Computed values

With DFT-PBEsol, we obtain for hexagonal SiO2 (#180) an energy relative to the C2 structure of -24.88 meV/atom.